* CrMo2Os6Si3 (Immm): PBEsol density 15.02 g/cm³, mean distance to the nearest neighbour 2.505 Å, lattice constant a 3.991 Å, lattice constant b 6.993 Å, lattice constant c 11.64 Å, mean distance from the Os site to its 14 nearest neighbours 2.808 Å
* Ti4WIn3 (P4/mmm): r2SCAN density 8.157 g/cm³, mean distance to the nearest neighbour 2.851 Å, lattice constant a 3.220 Å, lattice constant c 14.13 Å, mean distance from the In site to its 14 nearest neighbours 3.123 Å
* BaO₂ (barium dioxide) (C2/m): r2SCAN density 5.648 g/cm³, mean distance to the nearest neighbour 1.883 Å, lattice constant a 7.845 Å, lattice constant b 3.810 Å, lattice constant c 3.810 Å, β of the conventional cell 119.1 ° [experiment: BaO2 (tetragonal, I4/mmm): density 5.43 g/cm³]
* Li3AsSe3S (Cm): HSE06 density 3.292 g/cm³, mean distance to the nearest neighbour 2.332 Å, lattice constant a 8.267 Å, lattice constant b 8.298 Å, lattice constant c 6.734 Å, β of the conventional cell 127.2 °
* AlSnTe3 (P-31m): r2SCAN+rVV10 density 5.438 g/cm³, mean distance to the nearest neighbour 2.773 Å, lattice constant a 7.134 Å, lattice constant c 7.323 Å, mean distance from the Sn site to its 4 nearest neighbours 2.754 Å
* ordered Ba₀.₂₅Sr₀.₇₅BrI (I4mm): r2SCAN density 4.696 g/cm³, mean distance to the nearest neighbour 3.252 Å, lattice constant a 7.163 Å, lattice constant c 16.92 Å, mean distance from Ba to its 9 nearest neighbours 3.502 Å, mean distance from Sr to its 9 nearest neighbours 3.461 Å
* Li₄CuPBrCl (Imm2): HSE06 density 2.315 g/cm³, mean distance to the nearest neighbour 2.383 Å, lattice constant a 4.177 Å, lattice constant b 6.179 Å, lattice constant c 13.21 Å, mean distance from the P site to its 6 nearest neighbours 2.310 Å
* Ba3PbSbSe2Br (Immm): r2SCAN density 5.418 g/cm³, mean distance to the nearest neighbour 3.281 Å, lattice constant a 6.561 Å, lattice constant b 6.791 Å, lattice constant c 13.46 Å, mean distance from Ba to its 6 nearest neighbours 3.353 Å
* Sr₅ZnO₆ (C2/m): r2SCAN density 5.167 g/cm³, mean distance to the nearest neighbour 2.370 Å, lattice constant a 6.118 Å, lattice constant b 10.83 Å, lattice constant c 6.107 Å, β of the conventional cell 107.8 °
* Al₇P₄Sb₃ (R3m): r2SCAN density 3.335 g/cm³, mean distance to the nearest neighbour 2.445 Å, lattice constant a 4.079 Å, lattice constant c 70.31 Å, mean distance from the Al site to its 4 nearest neighbours 2.506 Å
* Ca₂ThTe₃S (Amm2): r2SCAN density 4.946 g/cm³, mean distance to the nearest neighbour 2.981 Å, lattice constant a 4.449 Å, lattice constant b 12.07 Å, lattice constant c 9.095 Å, mean distance from Te to its 4 nearest neighbours 3.173 Å
* V₅Ga (Cmmm): r2SCAN density 6.700 g/cm³, mean distance to the nearest neighbour 2.527 Å, lattice constant a 4.254 Å, lattice constant c 3.081 Å, mean distance from the Ga site to its 14 nearest neighbours 2.783 Å
* CuZn₃Te₄ (P4̄3m), ε_biax = +1% in the (110) plane: r2SCAN density 5.747 g/cm³, mean distance to the nearest neighbour 2.596 Å, shortest distance from Te to its first shell of neighbours 2.566 Å, longest distance from Te to its first shell of neighbours 2.647 Å, strain normal to the (110) plane -1.004 %
* Na₂SCl₄IBr (I4): r2SCAN density 2.679 g/cm³, mean distance to the nearest neighbour 2.489 Å, lattice constant a 7.797 Å, lattice constant c 8.701 Å, mean distance from the Na site to its 12 nearest neighbours 3.717 Å
* CsSrScI₆ (P312): r2SCAN density 3.596 g/cm³, mean distance to the nearest neighbour 3.059 Å, lattice constant a 8.047 Å, lattice constant c 8.455 Å, mean distance from the Sc site to its 6 nearest neighbours 2.912 Å
* ordered Sn₀.₂₅Ge₀.₇₅Te (Pm3̄m): r2SCAN density 6.256 g/cm³, mean distance to the nearest neighbour 3.040 Å, lattice constant a 6.081 Å, mean distance from Sn to its 6 nearest neighbours 3.040 Å, mean distance from Ge to its 6 nearest neighbours 3.040 Å
* ordered LaAuZn₂In₀.₅Ga₀.₅ (C222): PBEsol density 9.208 g/cm³, mean distance to the nearest neighbour 2.664 Å, lattice constant b 10.71 Å, mean distance from In to its 4 nearest neighbours 2.693 Å, mean distance from Ga to its 4 nearest neighbours 2.546 Å
* BiSbTe2I2 (Pm): r2SCAN+D3(BJ) density 6.197 g/cm³, mean distance to the nearest neighbour 3.052 Å, mean distance from Bi to its 6 nearest neighbours 3.145 Å, mean distance from Sb to its 6 nearest neighbours 3.114 Å
* V₂W₃CN₄ (P3m1): r2SCAN density 12.46 g/cm³, mean distance to the nearest neighbour 2.130 Å, lattice constant a 2.838 Å, lattice constant c 13.78 Å, mean distance from the V site to its 6 nearest neighbours 2.105 Å
* TaZrCN (Pmm2): r2SCAN density 10.70 g/cm³, mean distance to the nearest neighbour 2.240 Å, lattice constant a 3.141 Å, lattice constant b 5.431 Å, lattice constant c 5.424 Å, mean distance from the Ta site to its 6 nearest neighbours 2.227 Å
* BaMgPt₂Si (I4̄m2): r2SCAN density 9.117 g/cm³, mean distance to the nearest neighbour 2.718 Å, lattice constant a 4.350 Å, lattice constant c 11.16 Å, mean distance from the Si site to its 4 nearest neighbours 2.545 Å
* CaLaCd₂Si₂ (Imm2): r2SCAN density 5.204 g/cm³, mean distance to the nearest neighbour 2.815 Å, lattice constant a 4.477 Å, lattice constant b 16.97 Å, lattice constant c 7.728 Å, mean distance from La to its 12 nearest neighbours 3.345 Å
* WSn2 (I4/mcm): r2SCAN density 11.21 g/cm³, mean distance to the nearest neighbour 2.841 Å, lattice constant a 6.792 Å, lattice constant c 5.411 Å, mean distance from the W site to its 10 nearest neighbours 2.868 Å
* YIrP (P6̄2m): r2SCAN density 10.18 g/cm³, mean distance to the nearest neighbour 2.616 Å, lattice constant a 6.565 Å, lattice constant c 4.092 Å, mean distance from the Ir site to its 12 nearest neighbours 2.868 Å
* Sr₂RuRhFe₂Si₄ (C222): r2SCAN density 5.705 g/cm³, mean distance to the nearest neighbour 2.502 Å, lattice constant a 5.816 Å, lattice constant b 10.39 Å, lattice constant c 5.813 Å, mean distance from the Rh site to its 4 nearest neighbours 2.327 Å
* MgYPdAg (F4̄3m): r2SCAN density 6.796 g/cm³, mean distance to the nearest neighbour 2.962 Å, lattice constant a 6.841 Å, mean distance from the Y site to its 14 nearest neighbours 3.158 Å
* WRh₄ (I4/m): r2SCAN density 14.06 g/cm³, mean distance to the nearest neighbour 2.678 Å, lattice constant a 6.046 Å, lattice constant c 3.847 Å, mean distance from the W site to its 12 nearest neighbours 2.701 Å
* AlTaO₄ (aluminum orthotantalate) (P2/c): r2SCAN density 7.497 g/cm³, mean distance to the nearest neighbour 1.898 Å, lattice constant a 4.524 Å, lattice constant b 5.456 Å, lattice constant c 4.882 Å, β of the conventional cell 91.39 ° [experiment: AlTaO4 (alumotantite, Pbcn): density 7.47 g/cm³]
* YZnNiGe₂ (I4̄m2): r2SCAN density 7.100 g/cm³, mean distance to the nearest neighbour 2.561 Å, lattice constant a 4.016 Å, lattice constant c 10.39 Å, mean distance from the Zn site to its 4 nearest neighbours 2.428 Å
* NbTiSb (P4/nmm): r2SCAN density 7.661 g/cm³, mean distance to the nearest neighbour 2.783 Å, lattice constant a 3.874 Å, lattice constant c 7.582 Å, mean distance from the Nb site to its 5 nearest neighbours 2.834 Å
* Tl3Ga3S3Te2Se (P31m): r2SCAN+D3(BJ) density 6.228 g/cm³, mean distance to the nearest neighbour 2.565 Å, lattice constant a 6.811 Å, lattice constant c 8.314 Å, mean distance from the Tl site to its 4 nearest neighbours 2.735 Å
* Zn₃NF₃ (Pm3̄m): r2SCAN density 5.783 g/cm³, mean distance to the nearest neighbour 2.125 Å, lattice constant a 4.249 Å, mean distance from the Zn site to its 6 nearest neighbours 2.125 Å